crystal & space group & case & theory & remark & result \\
\hline
Mg_3/m-HfO$_{2}$($\bar{1}$11) with 2.3 terminal OH/nm² and 2.3 bridging OH/nm² & - & lowest-energy geometry found, no chemical reaction with the support & r2SCAN+rVV10 & this method missed its lab check; may include a change of the surface itself & dissociation energy for loss of one atom as an isolated adatom 0.25 eV \\
Ru(0001) surface with a (2×2) overlayer of O in hcp hollows at 0.25 ML coverage & - & band of the umbrella of CH3 bonded to N (mixed with the antisymmetric deformation of CH3 bonded to N; 8 modes per cell) at the reacting site after the step Ti(NMe2)4 → Ti(NMe2)3* + NMe2*, supercell cross-section 1.0 nm² & rev-vdW-DF2 & not checked against measurements; the product may have lower forms & per-cell infrared absorption intensity for light polarized normal to the surface 1.3 km/mol \\
hydroxylated α-Al2O3(0001), with 15.3 bridging OH per nm² & - & band of the O-H stretch of weakly hydrogen-bonded OH bonded to two Al (mixed with the O-H stretch of hydrogen-bonded OH bonded to two Al; one mode per cell) at the reacting site after the step O-H* + SiH2Cl2 → O-SiH2Cl* + HCl, 1.4 nm² cell & rev-vdW-DF2 & not checked against measurements; the product may have lower forms & per-cell infrared absorption intensity for light polarized normal to the surface 80 km/mol \\
RuSi & Pm-3m & in biaxial tension in (111), equal strains in the plane, free along its normal & DFT (r2SCAN) & past the first instability in r2SCAN & stiffness of the softest long-wavelength acoustic mode at 6% biaxial strain 61.1 GPa; stiffness of the softest long-wavelength acoustic mode at 10% biaxial strain 38.6 GPa; stiffness of the softest long-wavelength acoustic mode at 16% biaxial strain 12.5 GPa \\
wurtzite GaN & P63mc & Mo on Ga's site, charge +3 & PBEsol (partly with r2SCAN force constants) + T-matrix & not checked against measurements; the defect's scattering is probably a little low; a charged defect's resonance can depend on the cell's size; from a small supercell, whose images affect the defect strongly & lowest resonant phonon-scattering frequency, sharp or broad, from the scattering phase shifts 6.7 THz \\
diamond cubic Si & Fd-3m & Sb on Si's site next to Se on Si's site, in its lowest form at each charge & hybrid DFT (HSE06) & a charge isn't stable at this strain & thermodynamic transition level +1/0 above the valence band edge for +2% biaxial strain on (001), in the most stable defect orientation 0.810 eV \\
NH$_{2}$/NH-terminated β-Si$_{3}$N$_{4}$(0001) with 6.0 NH$_{2}$ nm⁻² and 6.0 NH nm⁻² & - & C atom (in C5H4F3O2, which has no bond to the surface; bonded to 3 H and C) of reacted trifluoroacetylacetone (enol) (split into C5H4F3O2 (with no bond to the surface) and H (on N)), coverage 0.67 × 10¹⁴ cm⁻² & r2SCAN+rVV10 & other products may be lower & bond distance R(C–H) 1.09 Å; length of the C–C bond 1.51 Å; height z (z = 0 at the top heavy atom of the adsorbate-free surface) 3.9 Å \\
gas-phase dissociative electron attachment e⁻ + Hf(NMe2)3(SMe) → Hf(NMe2)3 + SMe⁻ & - & - & ωB97M-V//ωB97X-D3(BJ) & not checked against measurements & thermochemical reaction threshold ΔE(0 K) 2.34 eV \\
adsorbate-free In$_{0.5}$Ga$_{0.5}$As(110) & - & recoil ejection of Ga from the surface, Ga recoil at polar 50° from the outward normal, random open azimuth, Ga 0.84 Å below the topmost atom with 3 bonds to surface As atoms, 1.46 nm² slab cell, 0 K & DFT (r2SCAN) & - & mean d_Ga-As to the surface prior to the kick 2.43 Å; Bader charge on the kicked Ga atom before the kick 0.64 e; avg. Bader charge (bonded As neighbors, pre-kick) -0.67 e \\
reaction of the SiCN model cluster Si(CH$_{3}$)(NH$_{2}$)$_{2}$-NHSiH$_{3}$ with two molecules of HF in water that breaks the Si–N bond & - & extra explicit H2O: 3, etchant: 1 mol/L, preassociated, mechanism: associative & ωB97M-V/C-PCM//B3LYP-D4 & this method missed its lab check; in ωB97M-V/SMD it lies below a neighboring minimum, so is no barrier from that side & ΔG of TS1 for Si-F bond formation at 25 °C with respect to the separate reactants 16.1 kJ mol⁻¹; ΔG(TS2, 2 H transfers) vs. separated reactants at 25 °C -33.7 kJ mol⁻¹ \\
(01$\bar{1}$2) surface of InF$_{3}$ & - & reaction In* + 3 F* + 2 Hacnac(g) → In vacancy + InF(acnac)2(g) + 2 HF(g) (acnac = 4-iminopent-2-en-2-olate) at a top In atom (originally bonded to 6 F), 1.17 nm^2 surface supercell & HSE06-D3(BJ)//r2SCAN+rVV10 & r2SCAN+rVV10 missed its lab check on which materials etch & energy of the overall reaction per atom removed 3.57 eV \\
first activated complex in the rupture of the Si-N bond of the SiCN model cluster Si(OH)$_{3}$-N(CH$_{3}$)SiH$_{3}$ by the combined action of HF and H$_{3}$O⁺ in aqueous medium & - & 3 further explicit waters, etchant at 1 mol/L, its parts already together, associative path; at this point: Si-F forms and H transfer & B3LYP-D4/C-PCM & - & length of the Si–N bond to the leaving group 1.882 Å; imaginary frequency (absolute value) 204 cm^-1; bond-forming Si–F distance 2.340 Å; ∠(forming bond, bond to LG) 172 ° \\
adsorbate-free Mo (110) facet & - & C atom (in C14H20HfO; bonded to H, 2 C and Hf, and to Mo of the surface) of reacted Hf(MeCp)2Me(OMe) (rearranged), coverage 0.65 × 10¹⁴ cm⁻² & PBEsol ΔSCF on r2SCAN+rVV10 geometries & its lab check passed, but had no case like this; other products may be lower & C 1s core-level binding energy (CLBE, Fermi-level reference, aligned to one measured peak) 284.62 eV \\
ZrO$_{2}$, tetragonal, S.G. P42/nmc, cation sites 9.38% Ga and 9.38% V & - & stress-free, Zr$_{26}$Ga$_{3}$V$_{3}$O$_{64}$ SQS supercell, one configuration & r2SCAN+rVV10 & not checked against measurements; the tetragonal cell is distorted, and is tetragonal only on average & bulk modulus K (VRH) 150 GPa; G$_{H}$ 52 GPa \\
amorphous GaZnO_x (Ga/Zn = 1/2) & - & O atom (bonded to 4 Zn; 3.38 Å from the defect) at interstitial H (charge -1; as a hydroxyl; nearest metals Zn at 2.4 Å, Zn at 2.6 Å, Zn at 2.6 Å, Zn at 2.6 Å and Zn at 2.7 Å) & HSE06 on r2SCAN geometries & such values missed their lab check; a learned potential made the glass; metals trap two of the electrons, and in HSE06 such forms are almost never as stable as charge +1; includes a lasting rearrangement of the glass & ¹⁷O NMR quadrupolar coupling parameter C_Q 1.12 MHz \\
reaction Rh(CH2CHCHCH2)(Cp)* → Rh(cyclo[CCHCHCHCH])(CH2CHCHCH2)* + H* on Rh(111) precovered with 12.7 H per nm² & - & cell cross-section 1.57 nm^2 & RPBE//rev-vdW-DF2 & the barrier may be too high, as the path starts above the reactants' lowest state & E$_{TS}$ − E(gas-phase reactant) 1.41 eV; transition-state energy relative to that on the clean surface, both referenced to the gas phase 1.29 eV \\